Calculated properties

[GFN1-xTB (tight binding)] Ga₂AlP₂As (P3m1): lowest q = 0 optical phonon frequency ν_opt (minus sign if imaginary) = 54.50 1/cm
[PET-MAD-S 1.6 (machine-learned potential)] TiCu (P4/nmm), -1.5% biaxial strain in the (001) plane: lowest q = 0 optical phonon frequency ν_opt (minus sign if imaginary) = 182.3 1/cm
[GGA-PBEsol] PtSi (P213): lowest q = 0 optical phonon frequency ν_opt (minus sign if imaginary) = 56.40 1/cm
[PET-OMat-S (machine-learned potential)] TaSiC₂ (P3m1): lowest q = 0 optical phonon frequency ν_opt (minus sign if imaginary) = 40.86 1/cm
[PET-OMat-S (machine-learned potential)] delafossite AgTaN₂ (R3̄m): lowest q = 0 optical phonon frequency ν_opt (minus sign if imaginary) = -65.41 1/cm
[CHGNet 0.3.0 (machine-learned potential)] chalcopyrite ZnGeAs₂ (I4̄2d), uniaxial strain ∥ [001]: -2%: lowest q = 0 optical phonon frequency ν_opt (minus sign if imaginary) = -32.17 1/cm
[r²SCAN] NaLuS₂ (R3̄m), shear strain of +1.2% between the [11̄00] and [112̄0] directions: lowest q = 0 optical phonon frequency ν_opt (minus sign if imaginary) = 120.8 1/cm
[MACE-MPA-0 (machine-learned potential)] NiAl5 (R-3c): lowest q = 0 optical phonon frequency ν_opt (minus sign if imaginary) = 42.77 1/cm
[WC] GaInPSb (Pmm2), under biaxial strain of +2% in the (001) plane: lowest q = 0 optical phonon frequency ν_opt (minus sign if imaginary) = 55.10 1/cm
[PET-OMat-S (machine-learned potential)] Ca₂FeTaO₆ (I4/m) (remark: not the ground state): lowest q = 0 optical phonon frequency ν_opt (minus sign if imaginary) = -124.2 1/cm
[MACE-MPA-0+D3(BJ) (machine-learned potential)] CuAu-ordered AgInSe₂: lowest q = 0 optical phonon frequency ν_opt (minus sign if imaginary) = 22.92 1/cm
[PBE+D3(BJ)] SnPtS₄ (P2/m), (100) plane strained biaxially by +1%, remaining dimensions unchanged: lowest q = 0 optical phonon frequency ν_opt (minus sign if imaginary) = 99.87 1/cm